Simulation summary

Rb$_2$CdZnSb$_2$ (space group P$\bar{6}$m2) by PBEsol => bulk modulus 25 GPa
NbMn$_4$In (space group F$\bar{4}$3m) by r2SCAN => lattice constant a 7.409 Å, density 6.982 g/cm³, mean distance to the nearest neighbour 2.743 Å